{"compound": "InP/Hg0.4375Zn0.5Mg0.0625Se on InP(110)", "method": "HSE06 + SOC", "remark": "this method failed a lab check: barrier for electrons", "conduction band offset (Hg0.4375Zn0.5Mg0.0625Se relative to InP) [eV]": -0.485}
{"compound": "junction between BiSc0.5Y0.5O3 and La0.5Bi0.5Sc0.5Y0.5O3, strained to BiSc0.5Y0.5O3 (001)", "method": "a dielectric-dependent hybrid + SOC", "remark": "this method failed a lab check: barrier for electrons", "conduction band offset (La0.5Bi0.5Sc0.5Y0.5O3 relative to BiSc0.5Y0.5O3) [eV]": 0.277}
{"compound": "junction between MgS0.3125Se0.25Te0.4375 and Cd0.3125Mg0.6875S0.5625Te0.4375, strained to GaSb (110)", "method": "HSE06 + SOC", "conduction band offset (Cd0.3125Mg0.6875S0.5625Te0.4375 relative to MgS0.3125Se0.25Te0.4375) [eV]": -0.429, "valence band offset (MgS0.3125Se0.25Te0.4375 relative to Cd0.3125Mg0.6875S0.5625Te0.4375) [eV]": -0.165, "theoretical E_g(MgS0.3125Se0.25Te0.4375) [eV]": 2.751, "theoretical E_g(Cd0.3125Mg0.6875S0.5625Te0.4375) [eV]": 2.158}
{"compound": "InAs/InP0.75Sb0.25 on Al0.5Ga0.5Sb(001)", "method": "HSE06 + SOC", "conduction band offset (InP0.75Sb0.25 relative to InAs) [eV]": 0.393, "valence band offset (InAs relative to InP0.75Sb0.25) [eV]": -0.037, "theoretical E_g(InAs) [eV]": 0.221, "theoretical E_g(InP0.75Sb0.25) [eV]": 0.577}
{"compound": "junction between SrHfO3 and KTa0.5Nb0.5O3, strained to KTa0.5Nb0.5O3 (001)", "method": "a dielectric-dependent hybrid + SOC", "remark": "this method failed a lab check: barrier for electrons", "conduction band offset (KTa0.5Nb0.5O3 relative to SrHfO3) [eV]": -2.742}
{"compound": "junction between SiGe (25% Ge) and SiSn (6.25% Sn), strained to Si (110)", "method": "HSE06 + SOC", "conduction band offset (Si0.9375Sn0.0625 relative to Si0.75Ge0.25) [eV]": -0.134, "valence band offset (Si0.75Ge0.25 relative to Si0.9375Sn0.0625) [eV]": 0.006, "theoretical E_g(Si0.75Ge0.25) [eV]": 0.907, "theoretical E_g(Si0.9375Sn0.0625) [eV]": 0.778}
{"compound": "junction between CaZrO3 and Ba0.5Sr0.5TiO3, strained to CaZrO3 (001)", "method": "a dielectric-dependent hybrid + SOC", "remark": "this method failed a lab check: barrier for electrons", "conduction band offset (Ba0.5Sr0.5TiO3 relative to CaZrO3) [eV]": -2.138}
{"compound": "junction between β-Al0.25In0.25Ga1.5O3 and β-Ga2O3, strained to β-Al0.25In0.25Ga1.5O3 (001)", "method": "a dielectric-dependent hybrid + SOC", "conduction band offset (β-Ga2O3 relative to β-Al0.25In0.25Ga1.5O3) [eV]": -0.038, "theoretical E_g(β-Al0.25In0.25Ga1.5O3) [eV]": 4.929, "theoretical E_g(β-Ga2O3) [eV]": 4.896}
{"compound": "LaLu0.75Y0.25O3/BaSnO3 on BaSnO3(001)", "method": "a dielectric-dependent hybrid + SOC", "remark": "this method failed a lab check: barrier for electrons", "conduction band offset (BaSnO3 relative to LaLu0.75Y0.25O3) [eV]": -4.425}
{"compound": "junction between Hg0.375Zn0.25Mg0.375S0.375Se0.125Te0.5 and Cd0.875Mg0.125S0.4375Se0.375Te0.1875, strained to GaSb (001)", "method": "HSE06 + SOC", "conduction band offset (Cd0.875Mg0.125S0.4375Se0.375Te0.1875 relative to Hg0.375Zn0.25Mg0.375S0.375Se0.125Te0.5) [eV]": -0.095, "valence band offset (Hg0.375Zn0.25Mg0.375S0.375Se0.125Te0.5 relative to Cd0.875Mg0.125S0.4375Se0.375Te0.1875) [eV]": 0.239, "theoretical E_g(Hg0.375Zn0.25Mg0.375S0.375Se0.125Te0.5) [eV]": 1.410, "theoretical E_g(Cd0.875Mg0.125S0.4375Se0.375Te0.1875) [eV]": 1.554}
{"compound": "junction between In0.3125Al0.6875As0.25Sb0.75 and AlSb, strained to AlSb (001)", "method": "HSE06 + SOC", "conduction band offset (AlSb relative to In0.3125Al0.6875As0.25Sb0.75) [eV]": 0.220, "valence band offset (In0.3125Al0.6875As0.25Sb0.75 relative to AlSb) [eV]": 0.063, "theoretical E_g(In0.3125Al0.6875As0.25Sb0.75) [eV]": 1.260, "theoretical E_g(AlSb) [eV]": 1.543}
{"compound": "junction between AlGaAs (6.25% Al) and AlGaAs (56.25% Al), strained to GaAs (001)", "method": "HSE06 + SOC", "conduction band offset (Al0.5625Ga0.4375As relative to Al0.0625Ga0.9375As) [eV]": 0.293, "valence band offset (Al0.0625Ga0.9375As relative to Al0.5625Ga0.4375As) [eV]": 0.290, "theoretical E_g(Al0.0625Ga0.9375As) [eV]": 1.373, "theoretical E_g(Al0.5625Ga0.4375As) [eV]": 1.956}
{"compound": "junction between AlGaP (43.75% Al) and AlGaP (6.25% Al), strained to GaP (001)", "method": "HSE06 + SOC", "conduction band offset (Al0.0625Ga0.9375P relative to Al0.4375Ga0.5625P) [eV]": 0.227, "valence band offset (Al0.4375Ga0.5625P relative to Al0.0625Ga0.9375P) [eV]": -0.218, "theoretical E_g(Al0.4375Ga0.5625P) [eV]": 2.216, "theoretical E_g(Al0.0625Ga0.9375P) [eV]": 2.225}
{"compound": "junction between β-(Al0.25Ga0.75)2O3 and β-Al0.75In0.5Ga0.75O3, strained to β-Ga2O3 (−201)", "method": "a dielectric-dependent hybrid + SOC", "conduction band offset (β-Al0.75In0.5Ga0.75O3 relative to β-(Al0.25Ga0.75)2O3) [eV]": -0.129, "theoretical E_g(β-(Al0.25Ga0.75)2O3) [eV]": 5.409, "theoretical E_g(β-Al0.75In0.5Ga0.75O3) [eV]": 4.969}
{"compound": "junction between KSbO3 and BiAlO3, strained to LSAT (001)", "method": "a dielectric-dependent hybrid + SOC", "remark": "this method failed a lab check: barrier for electrons", "conduction band offset (BiAlO3 relative to KSbO3) [eV]": 1.925}
{"compound": "junction between AlGaAs (87.5% Al) and GeSn (12.5% Sn), strained to Ge (110)", "method": "HSE06 + SOC", "remark": "this method failed a lab check: barrier for electrons", "conduction band offset (Ge0.875Sn0.125 relative to Al0.875Ga0.125As) [eV]": -0.259}
{"compound": "In0.5Ga0.5As/InAs on In0.5Ga0.5As(001)", "method": "HSE06 + SOC", "conduction band offset (InAs relative to In0.5Ga0.5As) [eV]": -0.198, "valence band offset (In0.5Ga0.5As relative to InAs) [eV]": -0.166, "theoretical E_g(In0.5Ga0.5As) [eV]": 0.681, "theoretical E_g(InAs) [eV]": 0.317}
{"compound": "junction between β-(In0.125Ga0.875)2O3 and β-AlIn0.25Ga0.75O3, strained to β-Ga2O3 (−201)", "method": "a dielectric-dependent hybrid + SOC", "conduction band offset (β-AlIn0.25Ga0.75O3 relative to β-(In0.125Ga0.875)2O3) [eV]": 0.661, "theoretical E_g(β-(In0.125Ga0.875)2O3) [eV]": 4.871, "theoretical E_g(β-AlIn0.25Ga0.75O3) [eV]": 5.746}
{"compound": "InP/In0.75Ga0.25As on InP(110)", "method": "HSE06 + SOC", "conduction band offset (In0.75Ga0.25As relative to InP) [eV]": -0.375, "valence band offset (InP relative to In0.75Ga0.25As) [eV]": -0.536, "theoretical E_g(InP) [eV]": 1.384, "theoretical E_g(In0.75Ga0.25As) [eV]": 0.473}
{"compound": "junction between KTaO3 and SrSnO3, strained to KTaO3 (001)", "method": "a dielectric-dependent hybrid + SOC", "remark": "this method failed a lab check: barrier for electrons", "conduction band offset (SrSnO3 relative to KTaO3) [eV]": 0.322}
{"compound": "junction between AlPSb (68.75% Sb) and InP, strained to InP (001)", "method": "HSE06 + SOC", "conduction band offset (InP relative to AlP0.3125Sb0.6875) [eV]": -0.562, "valence band offset (AlP0.3125Sb0.6875 relative to InP) [eV]": 0.597, "theoretical E_g(AlP0.3125Sb0.6875) [eV]": 1.349, "theoretical E_g(InP) [eV]": 1.384}
{"compound": "junction between SrZr0.25Sn0.75O3 and Ba0.5Sr0.5ZrO3, strained to SrZr0.25Sn0.75O3 (001)", "method": "a dielectric-dependent hybrid + SOC", "remark": "this method failed a lab check: barrier for electrons", "conduction band offset (Ba0.5Sr0.5ZrO3 relative to SrZr0.25Sn0.75O3) [eV]": 0.420}
{"compound": "junction between In0.1875Ga0.8125As0.5625P0.4375 and In0.4375Al0.5625As0.375P0.625, strained to GaAs (001)", "method": "HSE06 + SOC", "conduction band offset (In0.4375Al0.5625As0.375P0.625 relative to In0.1875Ga0.8125As0.5625P0.4375) [eV]": 0.140, "valence band offset (In0.1875Ga0.8125As0.5625P0.4375 relative to In0.4375Al0.5625As0.375P0.625) [eV]": 0.356, "theoretical E_g(In0.1875Ga0.8125As0.5625P0.4375) [eV]": 1.522, "theoretical E_g(In0.4375Al0.5625As0.375P0.625) [eV]": 2.019}
{"compound": "junction between Hg0.1875Mg0.8125Se0.9375Te0.0625 and CdSTe (50% Te), strained to GaSb (110)", "method": "HSE06 + SOC", "conduction band offset (CdS0.5Te0.5 relative to Hg0.1875Mg0.8125Se0.9375Te0.0625) [eV]": -0.178, "valence band offset (Hg0.1875Mg0.8125Se0.9375Te0.0625 relative to CdS0.5Te0.5) [eV]": -0.606, "theoretical E_g(Hg0.1875Mg0.8125Se0.9375Te0.0625) [eV]": 2.126, "theoretical E_g(CdS0.5Te0.5) [eV]": 1.342}